First-principles data

Crystal  Symmetry  Case  Theory  Remark  Result
clean TiN(100) surface  -  reaction W(CO)6 → W(CO)5* + CO* at a full inhibitor layer of butanethiol (bound by BuSH → C4H9S* + ½ H2; 5.6 per nm²), less one molecule per cell,, 1.78 nm² cell  r²SCAN+rVV10  an unconfirmed saddle; the reference layer relaxed to a lower form  Bader charge of the reacting Ti atom at the transition state 1.90 e; Bader charge of the reacting W atom at the transition state 1.68 e; Bader charge of the reacting C atom at the transition state 0.95 e
Al2Cu  I4/mcm, No. 140  free-standing 1.41 nm thick (110) film, 13 atomic layers, both faces Al-terminated and cut 1.35 Å above the next Al layer  r²SCAN  not checked against measurements  excess energy over the bulk crystal (0 K, surplus atoms referred to Al metal) 0.142 eV/atom; excess energy per nominal surface area (0 K, surplus atoms referred to Al metal) 1.12 J/m²
amorphous InGaO_x (In/Ga = 2/1)  -  O atom (bonded to 3 In and 1 Ga; to 4 In and 1 Ga without the defect; 3.21 Å from the defect) at an O vacancy holding two H (charge 0; as two H on metals; the missing O was bonded to 4 In; nearest metals In at 2.1 Å, In at 2.2 Å, In at 2.6 Å, In at 2.6 Å and In at 3.5 Å)  r²SCAN  such values missed their lab check; a learned potential made the glass  quadrupole coupling C_Q of ¹⁷O 1.98 MHz; field-gradient asymmetry η 0.74
pristine Ru(0001)  -  Cl atom (in Cl2MoO; bonded to Mo, and to Ru of the surface) of the adsorbed product of the step MoO2Cl2 → MoOCl2* + O*, coverage 0.99 per nm²  r²SCAN ΔSCF on r²SCAN+rVV10 geometries  not checked against measurements; the product may have lower forms  core-level Cl 2p3/2 binding-energy shift (relative to Cl bonded to Mo in gaseous MoO2Cl2, after adding the adsorbate-free surface's work function) -2.64 eV; initial-state part of the Cl 2p3/2 shift (relative to Cl bonded to Mo in gaseous MoO2Cl2, after adding the adsorbate-free surface's work function) 0.25 eV; final-state (screening) part of the Cl 2p3/2 shift (relative to Cl bonded to Mo in gaseous MoO2Cl2, after adding the adsorbate-free surface's work function) -2.89 eV
an antiparallel bilayer of boron phosphide on MoS2 sliding from AbA Ba to AbA Cb stacking  -  sites lettered from the bottom, anions in capitals, strained to a common lattice  HSE06-D3(BJ) on r²SCAN+rVV10 geometries  not checked against measurements  change in the electrostatic potential step (vacuum above minus below) 126.8 mV; switchable 2D polarization (half the magnitude of the change in the vertical dipole per area) 0.562 pC/m
antiparallel bilayer of WSe2 in AbA BaB stacking  -  sites lettered from the bottom, anions in capitals  rev-vdW-DF2  not checked against measurements  interlayer shear mode of rigid layers 15.8 cm-1; interlayer breathing mode of rigid layers 26.8 cm-1
O⁺ fragment ion production via e⁻ + PbOF2 → PbF2 + O⁺ + 2e⁻ in the gas phase  -  -  B2GP-PLYP-D3(BJ)//ωB97X-D3(BJ)  not checked against measurements  thermochemical threshold energy at 0 K 14.05 eV
a-InGaZnO4 (cooling rate 3 K/ps)  -  In atom (with a share of the trapped electrons; neighbours O at 2.13, 2.14, 2.16, 2.32 and 2.38 Å; nearest metal In at 2.95 Å; 2.51 Å from the defect) at interstitial H (charge -1; as a hydroxyl; nearest metals In at 2.5 Å, Zn at 2.6 Å, In at 2.6 Å, Ga at 2.8 Å and Zn at 2.8 Å)  r²SCAN  not checked against measurements; a learned potential made the glass; it may ionize in a larger cell; metals trap two of the electrons, and in HSE06 such forms are almost never as stable as charge +1; without the cell's charged background, about 0.2 eV higher per unit of positive charge; with the core hole its sign may differ  initial-state In 1s binding-energy shift (relative to its element's mean in the defect-free film) 0.31 eV; initial-state In 1s binding-energy shift (relative to the same atom without the defect) 0.58 eV